Simulation summary

amorphous phase of ZrO$_{2}$, one Kr atom, lowest-energy interstitial site of one cell, centre 2.26 Å from the nearest pristine host atom, shortest contact with the host Kr···O 2.53 Å, static configuration by r²SCAN+rVV10 (remark: a learned potential made the glass; bonds of the glass change) → highest harmonic frequency of the guest (host atoms fixed) 210 1/cm, guest harm. vib. freq. (2nd highest, glass fixed) 150 1/cm, 3rd highest harmonic frequency of the guest (host atoms fixed) 90 1/cm
amorphous phase of HfO$_{2}$, one H2O molecule, lowest-energy interstitial site of one cell, centre 2.21 Å from the nearest pristine host atom, shortest contact with the host H···O 1.47 Å, static configuration by r²SCAN+rVV10 (remark: a learned potential made the glass; bonds of the glass change; for the intact gas, which may also react with the glass) → highest harmonic frequency of the guest (host atoms fixed) 3230 1/cm, guest harm. vib. freq. (2nd highest, glass fixed) 2480 1/cm, 3rd highest harmonic frequency of the guest (host atoms fixed) 1650 1/cm, 4th highest harmonic frequency from the guest-only partial Hessian 1150 1/cm, 5th highest harmonic frequency from the guest-only partial Hessian 980 1/cm, 6th highest harmonic frequency from the guest-only partial Hessian 880 1/cm
amorphous hydrogenated silicon carbide (a-SiC:H) containing 42 at.% hydrogen (Si$_{40}$C$_{44}$H$_{60}$ model), one H2O molecule, lowest-energy interstitial site of one cell, centre 2.94 Å from the nearest pristine host atom, shortest nonbonded contact H···H 2.05 Å, static configuration by r²SCAN+rVV10 (remark: the glass is a bond-switching model) → highest harmonic frequency of the guest (host atoms fixed) 3810 1/cm, guest harm. vib. freq. (2nd highest, glass fixed) 3710 1/cm, 3rd highest harmonic frequency of the guest (host atoms fixed) 1600 1/cm, 4th highest harmonic frequency from the guest-only partial Hessian 280 1/cm, 5th highest harmonic frequency from the guest-only partial Hessian 210 1/cm, 6th highest harmonic frequency from the guest-only partial Hessian 170 1/cm
hydrogenated a-SiCN containing 39 atom % H (Si$_{36}$N$_{22}$C$_{28}$H$_{54}$ supercell), one Xe atom, lowest-energy interstitial site of one cell, centre 2.69 Å from the nearest pristine host atom, shortest contact with the host Xe···H 2.78 Å, static configuration by r²SCAN+rVV10 (remark: the glass is a bond-switching model) → highest harmonic frequency of the guest (host atoms fixed) 60 1/cm, guest harm. vib. freq. (2nd highest, glass fixed) 50 1/cm, 3rd highest harmonic frequency of the guest (host atoms fixed) 30 1/cm
amorphous phase of GeS$_{2}$, one Ar atom, lowest-energy interstitial site of one cell, centre 3.01 Å from the nearest pristine host atom, shortest contact with the host Ar···S 3.46 Å, static configuration by r²SCAN+rVV10 (remark: a learned potential made the glass) → highest harmonic frequency of the guest (host atoms fixed) 100 1/cm, guest harm. vib. freq. (2nd highest, glass fixed) 60 1/cm, 3rd highest harmonic frequency of the guest (host atoms fixed) 50 1/cm
amorphous Al2SiO5, one He atom, at one cell's bottleneck, in a ring of 3 Al, 3 Si and 6 O atoms, centred 1.71 Å from the nearest atom of the undisturbed glass, closest contact He to O 2.24 Å, at the transition state by r²SCAN+rVV10 (remark: a learned potential made the glass) → highest harmonic frequency of the guest (host atoms fixed) 610 1/cm, guest harm. vib. freq. (2nd highest, glass fixed) 360 1/cm
hydrogenated amorphous silicon, with 10% H (modelled as H12Si108), one Ne atom, at one cell's bottleneck, in a ring of 8 Si atoms, centred 1.15 Å from the nearest atom of the undisturbed glass, closest contact Ne to H 2.02 Å, at the transition state by r²SCAN+rVV10 (remark: a learned potential made the glass; the top is approximate, as no saddle converged) → highest harmonic frequency of the guest (host atoms fixed) 360 1/cm, guest harm. vib. freq. (2nd highest, glass fixed) 250 1/cm
p-OSG (SiCOH) with 2 CH3 per 3 Si (cell composition Si$_{27}$C$_{18}$O$_{45}$H$_{54}$), one HF molecule, transition state with a closest contact of 2.10 Å between two H atoms, at the bottleneck of one cell, centered 2.26 Å from the nearest atom of the glass before insertion by r²SCAN+rVV10 (remark: the glass is a bond-switching model; one of the path's saddles is unconfirmed, so the barrier may be too low; a lower path may be missing) → highest harmonic frequency of the guest (host atoms fixed) 3960 1/cm, guest harm. vib. freq. (2nd highest, glass fixed) 320 1/cm, 3rd highest harmonic frequency of the guest (host atoms fixed) 130 1/cm, 4th highest harmonic frequency from the guest-only partial Hessian 100 1/cm, 5th highest harmonic frequency from the guest-only partial Hessian 50 1/cm
amorphous phase of SiO$_{2}$, one HF molecule, at the transition state in the bottleneck of one simulation cell, within a ring of 10 Si and 10 O, centered 2.34 Å from the nearest atom of the unperturbed glass, shortest contact H···O 1.68 Å by r²SCAN+rVV10 (remark: a learned potential made the glass) → highest harmonic frequency of the guest (host atoms fixed) 3640 1/cm, guest harm. vib. freq. (2nd highest, glass fixed) 770 1/cm, 3rd highest harmonic frequency of the guest (host atoms fixed) 550 1/cm, 4th highest harmonic frequency from the guest-only partial Hessian 230 1/cm, 5th highest harmonic frequency from the guest-only partial Hessian 130 1/cm
hydrogenated a-SiCN containing 21 atom % H (Si$_{46}$N$_{32}$C$_{26}$H$_{28}$ supercell), one HCl molecule, lowest-energy interstitial site of one cell, centre 1.6 Å from the nearest pristine host atom, shortest contact with the host H···N 1.92 Å, static configuration by r²SCAN+rVV10 (remark: the glass is a bond-switching model; bonds of the glass change; for the intact gas, which may also react with the glass; counted from a lower form of the glass) → highest harmonic frequency of the guest (host atoms fixed) 2220 1/cm, guest harm. vib. freq. (2nd highest, glass fixed) 670 1/cm, 3rd highest harmonic frequency of the guest (host atoms fixed) 600 1/cm, 4th highest harmonic frequency from the guest-only partial Hessian 120 1/cm, 5th highest harmonic frequency from the guest-only partial Hessian 100 1/cm, 6th highest harmonic frequency from the guest-only partial Hessian 50 1/cm
amorphous phase of Si$_{3}$N$_{4}$, one H2 molecule, lowest-energy interstitial site of one cell, centre 2.46 Å from the nearest pristine host atom, shortest contact with the host H···N 2.21 Å, static configuration by r²SCAN+rVV10 (remark: a learned potential made the glass; for the intact gas, which may also react with the glass) → highest harmonic frequency of the guest (host atoms fixed) 4290 1/cm, guest harm. vib. freq. (2nd highest, glass fixed) 620 1/cm, 3rd highest harmonic frequency of the guest (host atoms fixed) 560 1/cm, 4th highest harmonic frequency from the guest-only partial Hessian 530 1/cm, 5th highest harmonic frequency from the guest-only partial Hessian 400 1/cm, 6th highest harmonic frequency from the guest-only partial Hessian 260 1/cm
amorphous phase of Al$_{2}$O$_{3}$, one H2 molecule, lowest-energy interstitial site of one cell, centre 2.5 Å from the nearest pristine host atom, shortest contact with the host H···O 2.28 Å, static configuration by r²SCAN+rVV10 (remark: a learned potential made the glass) → highest harmonic frequency of the guest (host atoms fixed) 4380 1/cm, guest harm. vib. freq. (2nd highest, glass fixed) 600 1/cm, 3rd highest harmonic frequency of the guest (host atoms fixed) 480 1/cm, 4th highest harmonic frequency from the guest-only partial Hessian 410 1/cm, 5th highest harmonic frequency from the guest-only partial Hessian 360 1/cm, 6th highest harmonic frequency from the guest-only partial Hessian 320 1/cm
a-SiBCN containing 8 at.% H (Si$_{28}$B$_{24}$N$_{54}$C$_{8}$H$_{10}$ cell), one CH4 molecule, saddle-point configuration at the bottleneck of a single glass model, ring made of 7 Si, 2 B and 9 N, centered 1.58 Å from the nearest atom of the undeformed glass, closest gas–glass pair H–H at 1.57 Å by r²SCAN+rVV10 (remark: the glass is a bond-switching model; for the intact gas, which may also react with the glass) → 7th highest harmonic frequency from the guest-only partial Hessian 1350 1/cm, 8th highest harmonic frequency from the guest-only partial Hessian 1320 1/cm, 9th highest harmonic frequency from the guest-only partial Hessian 1290 1/cm, 10th highest harmonic frequency from the guest-only partial Hessian 570 1/cm, 11th highest harmonic frequency from the guest-only partial Hessian 430 1/cm, 12th highest harmonic frequency from the guest-only partial Hessian 350 1/cm
amorphous TiO2, one H2O molecule, at one cell's bottleneck, centred 1.59 Å from the nearest atom of the undisturbed glass, closest contact H to O 1.38 Å, at the transition state by r²SCAN+rVV10 (remark: a learned potential made the glass; bonds of the glass change; for the intact gas, which may also react with the glass; the gas reacts beyond the saddle; a lower path may be missing) → highest harmonic frequency of the guest (host atoms fixed) 3440 1/cm, guest harm. vib. freq. (2nd highest, glass fixed) 2490 1/cm, 3rd highest harmonic frequency of the guest (host atoms fixed) 1670 1/cm, 4th highest harmonic frequency from the guest-only partial Hessian 1200 1/cm, 5th highest harmonic frequency from the guest-only partial Hessian 770 1/cm, 6th highest harmonic frequency from the guest-only partial Hessian 610 1/cm
amorphous phase of Si$_{2}$N$_{2}$O, one N2 molecule, at one cell's bottleneck, in a ring of 5 Si, 4 N and 1 O atoms, centred 1.87 Å from the nearest atom of the undisturbed glass, closest contact N to O 2.18 Å, at the transition state by r²SCAN+rVV10 (remark: a learned potential made the glass; for the intact gas, which may also react with the glass) → highest harmonic frequency of the guest (host atoms fixed) 2300 1/cm, guest harm. vib. freq. (2nd highest, glass fixed) 480 1/cm, 3rd highest harmonic frequency of the guest (host atoms fixed) 430 1/cm, 4th highest harmonic frequency from the guest-only partial Hessian 320 1/cm, 5th highest harmonic frequency from the guest-only partial Hessian 260 1/cm
a-C:H with a hydrogen content of 36 at.% (simulation cell C$_{96}$H$_{54}$), one CH4 molecule, transition state with a closest contact of 1.38 Å between two H atoms, at the bottleneck of one cell, centered 1.52 Å from the nearest atom of the glass before insertion by r²SCAN+rVV10 (remark: the glass is a bond-switching model) → 13th highest harmonic frequency from the guest-only partial Hessian 490 1/cm, 14th highest harmonic frequency from the guest-only partial Hessian 360 1/cm